## Ge1 Mg1 Na2 Te4 [#82]
Meep, on r2SCAN with the gap of HSE06 results
wire-grid extinction ratio at 248 nm: 49.0 dB
wire-grid transmittance at 248 nm: 41 %

## Ba1 In2 P2 [#194], carriers: holes
HSE06 with spin-orbit coupling where it matters, at 300 K results
density-of-states mass of the holes in HSE06: 0.23 mₑ

## Se1 Te1 [#1]
HSE06 with spin-orbit coupling results
excess of the least direct gap over the band gap by HSE06 with spin-orbit coupling: 0.07 eV
narrowing of HSE06's band gap by spin-orbit coupling: 0.14 eV

## F4 Nb2 O1 [#229]
r2SCAN results
volume: 12.6 Å³ per atom

## Cl5 Ga3 O1 [#2]
r2SCAN+rVV10 results
shear modulus: 5 GPa
Young's modulus: 12 GPa

## Ca2 F1 O6 Ta2 [#227]
r2SCAN, from the Fermi surface results
mean plasma frequency: 0.50 eV

## B1 Be1 Ga1 O4 [#146]
r2SCAN results
formation energy: -2.51 eV per atom

## Mg2 Sb3 Sr2 [#12]
perturbation theory (r2SCAN) results
electronic permittivity, as AMSET was given it: 9.7